DFT results

r2SCAN run on titanium trialuminide (I4/mmm), D022 structure, in shear on (001) along [010], other stresses relaxed finished: d_min(Ti–Al) at peak stress (neighbor pairs of the unstrained lattice) = 2.66 Å, longest Ti-Al distance at maximum stress among pairs that are neighbours in the undeformed lattice = 3.34 Å, smallest aluminum–aluminum separation at maximum stress between atoms that were neighbours at zero strain = 2.66 Å, d_max(Al–Al) at peak stress over the neighbour pairs of the undeformed lattice = 3.28 Å